First-principles data

1. amorphous InGaZnO4, Zn atom (bonded to 4 O; 2.57 Å from the defect) at interstitial H (charge -1; as a hydroxyl; nearest metals Zn at 2.3 Å, Zn at 2.5 Å, Zn at 2.6 Å, In at 2.7 Å and Ga at 3.3 Å): HSE06 on r2SCAN geometries (remark: such values missed their lab check; a learned potential made the glass; it may ionize in a larger cell; metals trap two of the electrons, and in HSE06 such forms are almost never as stable as charge +1) ⁶⁷Zn quadrupole coupling C_Q (eQV_zz/h) -18.7 MHz
2. non-crystalline In–Ga–Zn oxide with [In]:[Ga]:[Zn] = 1:1:2, Zn atom (bonded to 4 O; 3.21 Å from the defect) at interstitial H (charge -1; as H on metal; nearest metals Zn at 1.8 Å, In at 1.9 Å, Zn at 2.9 Å, Ga at 3.0 Å and Zn at 3.2 Å): r2SCAN (remark: such values missed their lab check; a learned potential made the glass; usually not the lowest form at this charge) ⁶⁷Zn quadrupole coupling C_Q (eQV_zz/h) 29.4 MHz, electric field gradient asymmetry parameter 0.17
3. non-crystalline In–Ga–Zn oxide with [In]:[Ga]:[Zn] = 5:1:6, Zn atom (with a share of the trapped electrons; neighbours O at 1.91, 2.12 and 2.13 Å; nearest metal Zn at 2.39 Å; 4.11 Å from the defect) at interstitial H (charge -1; as a hydroxyl; nearest metals Zn at 2.3 Å, Zn at 2.4 Å, Zn at 2.8 Å, Zn at 2.8 Å and In at 2.8 Å): HSE06 on r2SCAN geometries (remark: such values missed their lab check; a learned potential made the glass; it may ionize in a larger cell; metals trap two of the electrons, and in HSE06 such forms are almost never as stable as charge +1; includes a lasting rearrangement of the glass) ⁶⁷Zn quadrupole coupling C_Q (eQV_zz/h) -24.2 MHz, electric field gradient asymmetry parameter 0.32
4. non-crystalline In–Ga–Zn oxide with [In]:[Ga]:[Zn] = 1:1:4, Zn atom (bonded to 5 O; to 4 O without the defect; 2.43 Å from the defect) at interstitial H (charge +1; as a hydroxyl; nearest metals Zn at 2.3 Å, Zn at 2.4 Å, Zn at 2.4 Å, Zn at 2.6 Å and Zn at 2.7 Å): r2SCAN (remark: such values missed their lab check; a learned potential made the glass; includes a lasting rearrangement of the glass) ⁶⁷Zn quadrupole coupling C_Q (eQV_zz/h) -12.4 MHz, electric field gradient asymmetry parameter 0.85
5. amorphous In-Ga-Zn oxide (In:Ga:Zn = 5:1:3), Zn atom (bonded to 5 O at 1.98 to 2.30 Å), defect-free, quenched sample 1: LAK on r2SCAN geometries (remark: such values missed their lab check; a learned potential made the glass) ⁶⁷Zn quadrupole coupling C_Q (eQV_zz/h) 18.5 MHz
6. amorphous indium-zinc oxide (1:3 In:Zn), Zn atom (bonded to 4 O; 2.91 Å from the defect) at interstitial H (charge -1; as a hydroxyl; nearest metals Zn at 2.3 Å, Zn at 2.4 Å, Zn at 2.5 Å, Zn at 2.7 Å and Zn at 2.9 Å): LAK on r2SCAN geometries (remark: such values missed their lab check; a learned potential made the glass; it may ionize in a larger cell; metals trap two of the electrons, and in HSE06 such forms are almost never as stable as charge +1; includes a lasting rearrangement of the glass) ⁶⁷Zn quadrupole coupling C_Q (eQV_zz/h) 27.7 MHz